DFT results

YCo2Mg3 (P6/mmm); HSE06; lowest zone-centre optic mode frequency (negative when imaginary): 86.14 cm^-1
SrPbIn₂Al₂Te₈ (P422, No. 89); PET-MAD-S 1.6 (machine-learned potential); lowest zone-centre optic mode frequency (negative when imaginary): 16.60 cm^-1
InZnBi (Cm, No. 8); PET-OMAD-S (machine-learned potential); lowest zone-centre optic mode frequency (negative when imaginary): 19.58 cm^-1
Cr₂SbTe₆ (P3̄1m, No. 162); SevenNet-l3i5 (machine-learned potential) (remark: doubtful: it relaxed to a cell whose proportions differ from the given one's by over 8%); lowest zone-centre optic mode frequency (negative when imaginary): 25.78 cm^-1
La₂Au₂Cu (C2/m, No. 12); PBEsol; lowest zone-centre optic mode frequency (negative when imaginary): 38.14 cm^-1
CuInGa₄Se₈ (P4̄2m, No. 111); PBEsol; lowest zone-centre optic mode frequency (negative when imaginary): 49.86 cm^-1
Co₂AlGa₂ (P3̄m1, No. 164); HSE06; lowest zone-centre optic mode frequency (negative when imaginary): 158.9 cm^-1
ZrCoNi₆ (P4/mmm, No. 123); PBEsol; lowest zone-centre optic mode frequency (negative when imaginary): 136.8 cm^-1
Zn₃Hg₃Se₅Te (P3m1, No. 156); MACE-MPA-0 (machine-learned potential); lowest zone-centre optic mode frequency (negative when imaginary): 17.40 cm^-1
YCrB₄ (Cmmm, No. 65); PET-OMat-S (machine-learned potential); lowest zone-centre optic mode frequency (negative when imaginary): 198.9 cm^-1
Hg4SSe3 (Pmm2); PET-OMat-S+D3(BJ) (machine-learned potential); lowest zone-centre optic mode frequency (negative when imaginary): 16.00 cm^-1
CuInSn₂O₆ (R3, No. 146); MACE-MPA-0 (machine-learned potential); lowest zone-centre optic mode frequency (negative when imaginary): 79.01 cm^-1
Co₃AgCu₂ (P3m1, No. 156); EAM (force field); lowest zone-centre optic mode frequency (negative when imaginary): 49.19 cm^-1
Ni₈Li₃ZnGe₄ (I4/mmm, No. 139); PBEsol; lowest zone-centre optic mode frequency (negative when imaginary): 28.26 cm^-1
Nb₂MnRu₃ (P4/mmm, No. 123); PET-OMat-S (machine-learned potential) (remark: not the ground state); lowest zone-centre optic mode frequency (negative when imaginary): 96.56 cm^-1
WFeIr₂ (P4/mmm, No. 123); r2SCAN; lowest zone-centre optic mode frequency (negative when imaginary): 91.84 cm^-1
Zn₂InPN₄ (I4̄, No. 82); MACE-MPA-0 (machine-learned potential); lowest zone-centre optic mode frequency (negative when imaginary): 139.1 cm^-1
CrRh (Pmma); PBEsol; lowest zone-centre optic mode frequency (negative when imaginary): -34.41 cm^-1
CsNa₂Bi (R3m, No. 160); SevenNet-0 (machine-learned potential); lowest zone-centre optic mode frequency (negative when imaginary): 42.88 cm^-1
Sc₂CoGa (P4/mmm, No. 123); MACE-MPA-0 (machine-learned potential); lowest zone-centre optic mode frequency (negative when imaginary): 115.8 cm^-1
Mo2WIr3AlGe2 (Pm); SevenNet-0 (machine-learned potential); lowest zone-centre optic mode frequency (negative when imaginary): -36.34 cm^-1
Ga₂AsBi (I4̄2d, No. 122); MACE-MPA-0 (machine-learned potential); lowest zone-centre optic mode frequency (negative when imaginary): 52.03 cm^-1
Mo3Fe2 (P4/mmm); SevenNet-l3i5 (machine-learned potential); lowest zone-centre optic mode frequency (negative when imaginary): 58.04 cm^-1
ordered Ga₀.₂Al₀.₈Sb (I4̄m2, No. 119); MACE-MPA-0 (machine-learned potential); lowest zone-centre optic mode frequency (negative when imaginary): 48.42 cm^-1
ScCrC₂ (P4/nmm, No. 129); PET-OMat-S (machine-learned potential); lowest zone-centre optic mode frequency (negative when imaginary): 108.4 cm^-1
C16H8Br2As2O2 (P21/c); HSE06+D3 (remark: doubtful: the cells may differ in a second way, such as a distortion that only some of them made, so their differences needn't come from the stated change); lowest zone-centre optic mode frequency (negative when imaginary): -71.49 cm^-1
WTa5Ag2 (P-4m2); EAM (force field); lowest zone-centre optic mode frequency (negative when imaginary): 77.56 cm^-1
Sb2STe2 (Cm); PET-OMAD-S+D3(BJ) (machine-learned potential); lowest zone-centre optic mode frequency (negative when imaginary): 21.16 cm^-1
Ba₂RuCdO₆ (Fm3̄m, No. 225); MACE-MPA-0 (machine-learned potential); lowest zone-centre optic mode frequency (negative when imaginary): -98.76 cm^-1
HfPdBi (P-62m); PET-OMat-S (machine-learned potential); lowest zone-centre optic mode frequency (negative when imaginary): -35.84 cm^-1
In₂Ga₂Al₃Sb₇ (R3m, No. 160); PET-OMat-S (machine-learned potential); lowest zone-centre optic mode frequency (negative when imaginary): 22.62 cm^-1
LiAlHf2O6 (Pmm2); SevenNet-l3i5 (machine-learned potential); lowest zone-centre optic mode frequency (negative when imaginary): -277.0 cm^-1